δ-WN, -3% biaxial strain in the (0001) plane / GGA-PBEsol / calculated band gap 0.00 eV
PtSnS₄, two-dimensional crystal, on the lattice of SnPtSe4 / GGA-PBEsol / calculated band gap 1.36 eV